Simulation summary

[HSE06 on r²SCAN+rVV10 geometries] a 5-layer stack of WSe2 in AbA CaC AbA BaB AcA stacking, sites lettered from the bottom, anions in capitals (remark: not checked against measurements): conduction band edge at a fraction 0.53 of the path from Γ to K with respect to the vacuum level above the slab = -3.663 eV, fraction of the CBM state localized on layer 1 from the bottom = 9 %, fraction of the CBM state localized on layer 2 from the bottom = 29 %, fraction of the CBM state localized on layer 3 from the bottom = 33 %, fraction of the CBM state localized on layer 4 from the bottom = 23 %, fraction of the CBM state localized on layer 5 from the bottom = 6 %
[rev-vdW-DF2 with spin-orbit coupling] 5-layer stack of MoS2 in AbA CaC AcA BaB AbA stacking, registry given bottom first, anions in caps (remark: not checked against measurements): conduction band edge at a fraction 0.53 of the path from Γ to K with respect to the vacuum level above the slab = -4.568 eV, fraction of the CBM state localized on layer 1 from the bottom = 2 %, fraction of the CBM state localized on layer 2 from the bottom = 11 %, fraction of the CBM state localized on layer 3 from the bottom = 27 %, fraction of the CBM state localized on layer 4 from the bottom = 43 %, fraction of the CBM state localized on layer 5 from the bottom = 17 %
[r²SCAN+rVV10] 5-layer stack of BN in Ab Ca Bc Ca Ab stacking, registry given bottom first, anions in caps (remark: not checked against measurements): M-point conduction-band minimum (CBM) measured from the upper-surface vacuum level = -1.079 eV, fraction of the CBM state localized on layer 1 from the bottom = 16 %, fraction of the CBM state localized on layer 2 from the bottom = 22 %, fraction of the CBM state localized on layer 3 from the bottom = 24 %, fraction of the CBM state localized on layer 4 from the bottom = 22 %, fraction of the CBM state localized on layer 5 from the bottom = 16 %
[rev-vdW-DF2 with spin-orbit coupling] 5-layer stack of WS2 in AbA BcB CbC AcA CbC stacking, registry given bottom first, anions in caps (remark: not checked against measurements): conduction band edge at a fraction 0.53 of the path from Γ to K with respect to the vacuum level above the slab = -4.400 eV, fraction of the CBM state localized on layer 1 from the bottom = 1 %, fraction of the CBM state localized on layer 2 from the bottom = 6 %, fraction of the CBM state localized on layer 3 from the bottom = 30 %, fraction of the CBM state localized on layer 4 from the bottom = 47 %, fraction of the CBM state localized on layer 5 from the bottom = 16 %
[rev-vdW-DF2 with spin-orbit coupling] 5-layer stack of InSe in AbbA CaaC AbbA CaaC AbbA stacking, registry given bottom first, anions in caps (remark: not checked against measurements): Γ-point CB edge position vs. top vacuum level = -5.057 eV, fraction of the CBM state localized on layer 1 from the bottom = 18 %, fraction of the CBM state localized on layer 2 from the bottom = 21 %, fraction of the CBM state localized on layer 3 from the bottom = 23 %, fraction of the CBM state localized on layer 4 from the bottom = 21 %, fraction of the CBM state localized on layer 5 from the bottom = 18 %